Simulation summary

compound & system & functional & remark & areal density of O-O bonds [per nm²] & shortest length of O-O bonds [Å] & mean length of O-O bonds [Å] \\
\hline
shorted FeCAP made of (001)-oriented Pca21 Hf0.5Zr0.5O2 and (100)-oriented, oxygen-terminated RuO2 electrodes & 8 cation planes thick, ordered alloy, rutile RuO2 strained to fit the film, abrupt single-domain model, polarization counted from cubic fluorite, with 1 O added for each outermost cation at its top interface, polarized away from the top interface, at the interface that the polarization points away from & r2SCAN+rVV10 & not checked against measurements; the film reconstructed here & 3.8 & 1.43 & 1.45 \\